Pt₂SnS₆ [P3̄1m], -2% biaxial strain in the (0001) plane / PBE+D3(BJ) / lattice strain Δd/d0 of the (0001) planes: 2.792 %